Computed values

TaRu3Si2 [P4/mmm], (110) surface, 8.2 Å film
functional: r2SCAN+SOC
work function: 4.77 eV